Q: What does r2SCAN give for cubic CuGaRuZn (No. 216)?
A: The unscreened Drude ħω_p is 6.26 eV, the ħω of the lowest plasmon is 14.64 eV, the plasmonic FOM (−Re ε/Im ε) at 633 nm is 0.40, the absorptance averaged over the solar spectrum in the opaque limit is 38 %, the daylight transmittance of a 10 nm film is 35 % and the avg. Im ε_inter for λ from 800 to 2500 nm is 22.

Q: What does r2SCAN give for monoclinic AsO₃Y (No. 11)?
A: The conduction-band effective mass at 21° from [101] is 0.59 m₀, the electron mass parallel to the b-axis is 0.70 m₀ and the conduction-band effective mass at 3° from [101̄] is 1.3 m₀.

Task: estimate the r2SCAN result for monoclinic O₈ReY₃ (No. 14).
Answer: energy spacing of the two uppermost valence bands 0.00 eV

Q: What does r2SCAN give for Pt4Au (R-3m) (remark: metallic, and in good metals electrons carry most of the heat)?
A: The K/μ is 5.58, the longitudinal acoustic velocity is 3.82 km s⁻¹, the transverse speed of sound is 1.45 km s⁻¹, the mean sound speed is 1.65 km s⁻¹, the TD is 196 K and the minimum lattice contribution to the thermal conductivity is 0.60 W m⁻¹ K⁻¹.

Task: estimate the r2SCAN result for orthorhombic CaInRh (No. 62).
Answer: Rh–In nearest-neighbor distance 2.73 Å and Ca–Rh nearest-neighbor distance 3.08 Å

Task: estimate the r2SCAN result for cubic AlPdPtZn (No. 216).
Answer: Pd 4d orbital occupancy per atom 9.5, centre of gravity of the occupied Pd 4d states with respect to the Fermi energy -3.70 eV, Pt 5d orbital occupancy per atom 9.2, centre of gravity of the occupied Pt 5d states with respect to the Fermi energy -3.96 eV, Zn 3d orbital occupancy per atom 10 and centre of gravity of the occupied Zn 3d states with respect to the Fermi energy -7.77 eV

Task: estimate the r2SCAN result for orthorhombic Ag₅Ge (No. 65).
Answer: germanium electric field gradient (Vzz) 1.42 ×10²¹ V/m², electric field gradient asymmetry η at the germanium nucleus 0.33, Ge quadrupolar coupling constant CQ (absolute value) 6.72 MHz and highest Ge NQR frequency 1.11 MHz

Q: What does r2SCAN+rVV10 shifted to the HSE06 gap give for FrMnSe2 (C2/c)?
A: The calculated offset of the absorption onset above the band gap is 0.08 eV, the photon energy at which the direct absorption coefficient reaches 10 μm⁻¹ is 1.64 eV, the direct absorption coefficient at 589 nm is 2.0 per μm and the ideal solar cell efficiency for a 0.5 μm thick absorber with direct absorption only is 30.3 %.

Q: What does r2SCAN give for monoclinic GeO₃Sr (No. 14)?
A: The strontium electric field gradient (Vzz) is 5.19 ×10²¹ V/m², the electric field gradient asymmetry η at the strontium nucleus is 0.80, the Sr quadrupolar coupling constant CQ (absolute value) is 38.3 MHz, the highest Sr NQR frequency is 6.04 MHz, the germanium electric field gradient (Vzz) is 15.5 ×10²¹ V/m² and the electric field gradient asymmetry η at the germanium nucleus is 0.76.

Task: estimate the r2SCAN+rVV10 shifted to the HSE06 gap result for CaGa2Se4 (I422).
Answer: index of refraction at 589 nm for light polarized perpendicular to the c-axis 2.59 and refractive index along the c axis at 589 nm 2.85

Q: What does HSE06 give for monoclinic SbSe₂SnTe (No. 11)?
A: The calculated band gap with SOC is 0.00 eV.

Task: estimate the r2SCAN result for monoclinic F₇SrV (No. 11).
Answer: V–F nearest-neighbor distance 1.78 Å and Sr–F nearest-neighbor distance 2.48 Å

Q: What does r2SCAN give for tetragonal Ge₄LaMn₄Y (No. 123)?
A: The lanthanum electric field gradient (Vzz) is 0.42 ×10²¹ V/m², the electric field gradient asymmetry η at the lanthanum nucleus is 0.00, the La quadrupolar coupling constant CQ (absolute value) is 2.07 MHz, the highest La NQR frequency is 0.444 MHz, the yttrium electric field gradient (Vzz) is -2.20 ×10²¹ V/m² and the electric field gradient asymmetry η at the yttrium nucleus is 0.00.

Q: What does r2SCAN+rVV10 give for Rh3Te8 (R-3)?
A: The imaginary dielectric function ε2 (interband only) at 0.5 eV is 5.2, the imaginary dielectric function ε2 (interband only) at 0.75 eV is 5.5, the imaginary dielectric function ε2 (interband only) at 1 eV is 14, the imaginary dielectric function ε2 (interband only) at 1.25 eV is 20, the imaginary dielectric function ε2 (interband only) at 1.5 eV is 22 and the imaginary dielectric function ε2 (interband only) at 2 eV is 22.

Q: What does r2SCAN+rVV10 give for rhombohedral SbScTeY (No. 160)?
A: The Y atomic magnetic moment μ(Y) is 0.16 μ_B and the Sc atomic magnetic moment μ(Sc) is 0.08 μ_B.

Q: What does r2SCAN+rVV10 give for monoclinic Ca₂PaRb₃Te₆ (No. 12)?
A: The formation energy per atom is -1.49 eV/atom.